First-principles data

* elemental tantalum [Im3̄m, cubic], pure shear stress on the (112) plane in the [1̄1̄1] direction: r²SCAN small-strain shear modulus 57 GPa
* iridium [Fm3̄m, cubic], pure shear stress on the (111) plane in the [1̄1̄2] direction: r²SCAN small-strain shear modulus 214 GPa
* elemental silicon [Fd3̄m, cubic], pure shear stress on the (001) plane in the [110] direction: r²SCAN small-strain shear modulus 83 GPa
* tantalum(III) nitride [P6̄m2, hexagonal], WC-type phase, under pure shear stress on (101̄1) along [1̄21̄0]: r²SCAN small-strain shear modulus 239 GPa
* ZnO [P63mc], wurtzite structure, in shear on (11-22) along [11-2-3], other stresses relaxed: r²SCAN small-strain shear modulus 48 GPa
* Mo [Im-3m], in shear on (123) along [-1-11], other stresses relaxed: r²SCAN small-strain shear modulus 135 GPa
* wolfram [Im3̄m, cubic], pure shear stress on the (001) plane in the [100] direction: r²SCAN small-strain shear modulus 158 GPa
* gallium sesquioxide [C2/m, monoclinic], monoclinic β-gallia structure with a > c > b and β = 104°, sheared along [001] on (100), all other stresses zero: r²SCAN small-strain shear modulus 85 GPa